Calculated properties

Formula  Case  Method  Remark  Core-level Xe 3d5/2 binding-energy shift (relative to Xe bonded to 2 F in gaseous XeF2) [eV]
clean (10-10)-oriented GaN surface  Xe atom (bonded to 2 F) of intact adsorbed XeF2, coverage 1.01 per nm²  HSE06 ΔSCF on r²SCAN+rVV10 geometries  not checked against measurements; at best metastable, as a reacted form is lower; less sure, as electrons probably drifted into a level that the hole pulls down  -3.63